First-principles data

When the band of the bend of OH bonded to two Hf (the 2nd highest in wavenumber of 4 such; one mode per cell) at the reacting site before the step O-H* + HfCl4 → O-HfCl3* + HCl on amorphous HfO2 with 6.7 OH per nm² (1.2 nm² cell) is calculated with rev-vdW-DF2 (remark: such values missed their lab check in r2SCAN+rVV10; one small patch, and a learned potential made the glass), the ν̃_harm is 744 cm^-1.
When Ag on Zn's site next to a vacancy of S in zinc-blende ZnS (F-43m) (in its lowest form at each charge) is calculated with DD-r2SCAN (remark: not checked against measurements), the lowest of the three principal elastic dipole components, charge -1, Fermi level pinned to the VBM (positive = lattice dilation) is -13.4 eV, the intermediate principal value of the force dipole tensor (elastic dipole, positive for dilation of the crystal) in the -1 charge state, EF at the valence band top is -11.0 eV and the P1 in the -1 charge state for EF = Ev (elastic dipole principal values ordered P1 ≥ P2 ≥ P3, positive for dilatation of the crystal) is -11.0 eV.
We ran DFT-r2SCAN on P21/c-phase Hf0.5Zr0.5O2 with 6.25% of cation sites La, 6.25% of cation sites Gd and 3.12% of O sites vacant to compensate charge (stress-free, one quasi-random Hf14Zr14La2Gd2O62 cell) and found that its mean static k value at fixed strain is 20.2, its minimum principal static dielectric constant (clamped, constant strain) is 17.2, its median principal value of the static relative permittivity tensor, constant strain is 21.1 and its maximum principal static dielectric constant, strain-clamped is 22.2.
We ran transition-state theory on r2SCAN+rVV10 on the etch step (*O)2SiF2 + Cl2(g) → (*O)SiClF2 + *OCl (Cl2 breaking the Si-O back bond) on low-temperature quartz SiO2(0001) with 9.7 F per nm² (1.44 nm² cell) (remark: this method missed its lab check on barriers; a lower path may exist) and found that its log10 r (r in s⁻¹ per free site) from the gas phase at 1 Torr, 25 °C is -40.4, its log10 r (r in s⁻¹ per free site) from the gas phase at 1 Torr, 250 °C is -22.2, its log10 r (r in s⁻¹ per free site) from the gas phase at 1 Torr, 600 °C is -12.4, its base-10 logarithm of the forward rate constant in s⁻¹ at 25 °C, with the adsorbed state as the initial state is -34.0 and its base-10 logarithm of the forward rate constant in s⁻¹ at 250 °C, with the adsorbed state as the initial state is -14.6.
We ran HSE06-D3(BJ)//r2SCAN+rVV10 with a CCSD(T) cluster correction on the etch step (*O)2(*SiCl)SiCl + Cl(g) → (*O)2SiCl2 + *SiCl• (Cl• breaking the Si-Si dimer bond; O inserted in two of its back bonds) on Cl-terminated Si(100)-(2×1), one Cl per dimer atom (1.18 nm² cell) (remark: not checked against measurements; its electronic state is in doubt; without the halogen atom's spin-orbit coupling) and found that its reaction energy referenced to the separated reactants is -1.91 eV.
When a nearest-neighbor B(Si)–Ti(Hf) pair in hafnon (HfSiO4) (charge -1, atom: Ti with 8 O at 2.00 to 2.65 Å, part of the defect) is calculated with PBEsol ΔSCF on r2SCAN geometries (remark: such values missed their lab check, which had only other elements), the ΔEB(Ti 2p) relative to Ti_Hf (q = 0) is -0.55 eV.
We ran ωB97M-V/SMD//B3LYP-D4 on the aqueous cleavage of the Si-N bond of Si(CH3)2(NH2)-NHSiH3 (a cluster model of SiCN) by HF2⁻ with NH4⁺ (3 further explicit waters, etchant at 1 mol/L, its parts already together, associative path) (remark: this method missed its lab check) and found that its G(reactant complex) − G(separated reactants) at 25 °C is 6.4 kJ mol⁻¹, its first transition-state free energy referenced to the reactants at infinite separation (silicon–fluorine bond formation, 25 °C) is 28.0 kJ mol⁻¹, its ΔG(INT1, adduct) at 25 °C relative to separated reactants is -17.8 kJ mol⁻¹, its G(INT2, adduct) − G(separated reactants) at 25 °C is 13.0 kJ mol⁻¹, its ΔG(TS3, Si–N cleavage) vs. separated reactants at 25 °C is 15.3 kJ mol⁻¹ and its relative Gibbs energy of the post-reaction complex (25 °C, separated reactants as zero) is -13.6 kJ mol⁻¹.
When an Ru atom dissolved interstitially in amorphous ZrSiO4 (Fermi level at mid-gap) is calculated with DFT-r2SCAN (remark: not checked against measurements; a learned potential made the glass), the thermodynamically stable charge state is 1 e.
When cleavage through a sheet of Nb on Ir sites in the (111) plane of Ir (Fm-3m) (3.91 Nb per nm² or 1 per 4 primitive cells of the plane, neutral cell, cut between atomic planes 2.22 Å apart) is calculated with PBEsol on rescaled r2SCAN geometries (remark: not checked against measurements), the change in work of separation per Nb solute atom vs. the undoped crystal, without surface relaxation is 0.37 eV, the maximum traction under rigid separation (estimated at the r2SCAN peak-traction opening) is 44.8 GPa and the relative change in cohesive strength vs. the pure crystal (estimated at the r2SCAN peak-stress separation) is 0.2 %.
We ran PBEsol (partly with r2SCAN force constants) + T-matrix and Boltzmann transport on the point defect Mg(i) in rutile GeO2 (charge +2, no free-carrier scattering, 1e20 defects/cm³) (remark: the same calculation in r2SCAN missed its lab check on dopants that give free carriers; the defect's scattering is probably a little low) and found that its average phonon-defect scattering rate at 1.5 THz is 3.6 ns⁻¹, its average phonon-defect scattering rate at 2 THz is 13 ns⁻¹, its average phonon-defect scattering rate at 3 THz is 82 ns⁻¹, its average phonon-defect scattering rate at 4 THz is 200 ns⁻¹, its average phonon-defect scattering rate at 6 THz is 140 ns⁻¹ and its average phonon-defect scattering rate at 8 THz is 130 ns⁻¹.
We ran DFT-HSE06 on substitutional Al on the Si site near the interface of Si3N4 on the polar faces of Al0.25Ga0.75N (1.7 Å into the amorphous Si3N4 from interface 1, the metal face, (0001), of Al0.25Ga0.75N against Si3N4, at a site bonded to 4 N, Fermi level at the VBM of Al0.25Ga0.75N, against fcc Al and Si) (remark: one site in one model; a hybrid's energy for a metal is a doubtful reference; not checked against measurements) and found that its ΔEf, charge state +1 is 1.06 eV, its ΔEf, charge state 0 is 1.62 eV and its ΔEf, charge state -1 is 2.77 eV.
When the point defect Ta(Ga) in zinc-blende GaAs (net spin 1 μB at charge +1 and 2 μB at charge 0) is calculated with HISS (remark: such values missed their lab check), the vertical emission energy for radiative electron capture at charge state +1 is 0.98 eV, the E_abs for electron photoemission to the conduction band from q = 0 (vertical) is 1.20 eV, the vertical optical emission energy, defect to valence band, charge 0 before capture is 0.52 eV and the vertical photoionisation energy for hole release from charge state +1 is 0.73 eV.